Computed values

| formula | symmetry | case | theory | remark | result |
|---|---|---|---|---|---|
| O-terminated TiN(111) (a full O layer at the next N sites) with H on 1/3 of the O atoms | - | band of the Mo-O stretch of O bonded to Mo and three Ti (mixed with the symmetric Ti-O stretch of O bonded to Mo and three Ti; one mode per cell) at the reacting site after the step O-H* + MoO2Cl2 → O-MoO2Cl* + HCl, A$_{cell}$ = 0.9 nm² | DFT-PBEsol | such values missed their lab check in r2SCAN+rVV10; an idealized termination; the product may have lower forms | ν̃_harm 613 cm^-1 |
| chlorine transfer to the surface (Al(CH$_3$)$_2$Cl* → Al(CH$_3$)$_2$* + Cl*) on Al-terminated Al$_3$Ta(110) with an initial Al adatom density of 17.2 nm⁻² | - | lateral cell area: 1.4 nm² | harmonic transition-state theory on optB88-vdW//rev-vdW-DF2 | the same calculation in rev-vdW-DF2 missed its lab check on clean surfaces' barriers | log10 of the rate constant of the forward reaction in s⁻¹ at 200 °C 9.8; log10 of the rate constant of the forward reaction in s⁻¹ at 300 °C 10.2; log10 of the rate constant of the forward reaction in s⁻¹ at 400 °C 10.5; log10 of the backward rate constant in site⁻¹ s⁻¹ at 300 °C and unit coverages 11.8; log10 γ at 300 °C, γ = reaction probability per gas-surface collision 0.0 |
| m-Hf$_{0.5}$Zr$_{0.5}$O$_2$ ($\bar{1}$11) slab in vacuum (P21/c, 6 cation layers) | - | Hf and Zr in alternate planes, bare, doped with 1 Ce for Hf per 44 Å² cell, dopants in the second cation layer | one-shot HSE06 on r²SCAN+rVV10 orbitals and geometries | the same calculation in r2SCAN+rVV10 missed its lab check | Ce dopant segregation energy referenced to the mid-film position, negative for favorable segregation -0.042 eV per Ce |
| amorphous In-Ga-Zn-O (In:Ga:Zn = 2:3:1) | - | In atom (bonded to 5 O; to 6 O without the defect; 2.46 Å from the defect) at interstitial H (charge -1; as H on metal; nearest metals In at 1.8 Å, Ga at 1.9 Å, In at 2.5 Å, Zn at 2.6 Å and In at 3.2 Å) | HSE06 on r²SCAN geometries | such values missed their lab check, which had only other elements; a learned potential made the glass; usually not the lowest form at this charge | ¹¹⁵In nuclear quadrupole coupling constant (C_Q) -66 MHz |
| adsorbate-free AlN(11$\bar{2}$0) | - | reaction N2H4(g) → N2H3* + H* (dissociative adsorption; N2H3 goes to the Al atom and H to the N atom) at two bonded surface atoms (bare Al and bare N), lateral cell size 1.07 nm² | r²SCAN+rVV10 | - | ZPE(TS) − ZPE(adsorbed reactants) -0.08 eV; ΔE$_{ZPE}$ of the TS, referenced to infinitely separated reactants -0.03 eV; ΔE$_{ZPE}$ for reactant adsorption before reaction 0.05 eV; ΔZPE_rxn (separated reactants → product) 0.06 eV |
| clean (001) surface of monoclinic ZrO$_2$ | - | ordered monolayer of the sulfonic acid C12H26O3S (R-SO3H → RSO3* + H*, R = dodecyl, H* on a surface anion) | optB88-vdW on rev-vdW-DF2 geometries | not checked against measurements; the surface may rebuild to a lower form; a small difference, which magnifies errors; at one density or more, includes a rearrangement of the surface | grafting energy per additional molecule between grafting densities of 2.48 and 3.73 nm⁻² (negative = favourable) -4.4 eV |
| Pt(acac)2(ad) + H(ad) → Pt(acac)(ad) + acacH(ad) on the (111) face of platinum | - | Hacac: acetylacetone (enol), acac: acetylacetonate | rev-vdW-DF2 | this method puts whole depositions too far uphill | reaction energy with each species adsorbed separately 0.18 eV |
| Nd-doped tetragonal (P42/nmc) HfO$_2$ with Nd on 6.25% of cation sites and compensating vacancies on 1.56% of O sites | - | ε$_{xx}$ = ε$_{yy}$ = 0% referred to the polar phase's (111) plane, this phase's own lowest-energy orientation, one SQS realization, Hf$_{30}$Nd$_2$O$_{63}$ | DFT-r2SCAN | the same calculation in r2SCAN+rVV10 missed its lab check; the tetragonal cell is distorted, and is tetragonal only on average | energy referenced to the polar Pca21 film 32.0 meV per formula unit |
| amorphous In-Zn-O with In:Zn = 2:1 | - | In atom (with a share of the trapped electrons; neighbours O at 2.11, 2.13, 2.13 and 2.23 Å; nearest metal In at 3.07 Å; 2.0 Å from the defect) at an O vacancy (charge 0; the missing O was bonded to 3 In; nearest metals In at 1.6 Å, In at 2.0 Å, In at 2.1 Å, Zn at 3.6 Å and Zn at 3.6 Å) | r²SCAN ΔSCF | not checked against measurements; a learned potential made the glass | ΔBE(In 3d) relative to the In mean in the defect-free film -0.03 eV |
| diamond cubic Si | Fd$\bar{3}$m | complex formed by a substitutional gold impurity and a substitutional selenium impurity, charge +2, spin 1/2, about Cs symmetry, nucleus: Si with 3 Si at 2.32 to 2.38 Å and 1 Au at 2.43 Å, 4.04 Å from the atom with the most spin, mean of 2 alike | r²SCAN on HSE06 geometries | the isotropic part lacks core polarization | isotropic HFCC of ²⁹Si -21.8 MHz; anisotropic part b of the silicon-29 hyperfine interaction (where A∥ = a + 2b) -8.97 MHz |
| short-circuited Mo(110)/Hf$_{0.5}$Zr$_{0.5}$O$_2$(001)/Mo(110) capacitor with a polar Pca2_1 film | - | 8 cation monolayers of ordered alloy strained +1% biaxially, misfit taken up by straining the bcc Mo, atomically abrupt interfaces, no domain walls, polarization referred to the cubic fluorite structure | r²SCAN+rVV10 | this method missed its lab check; includes any change in the interface's bonding | change in the interfacial barrier E$_C$ − E$_F$ on ferroelectric switching (P away from minus toward the electrode) 0.21 eV; λ$_{eff}$ 0.020 Å |
| β-Si$_3$N$_4$ | - | complex formed by a carbon dopant on a silicon site and a nitrogen vacancy defect, N site, CN = 3 (Si), d$_{avg}$ = 1.73 Å, M = 1 μB (q = 0), 0 μB (q = -1), metastable at q = -1 | DFT-r2SCAN | - | mass-weighted structural difference ΔQ = (Σ m$_i$ ΔR_i²)^½ between charge states 0 and -1 2.63 amu^½ Å; largest shift in atomic position between the relaxed 0 and -1 charge states 0.35 Å |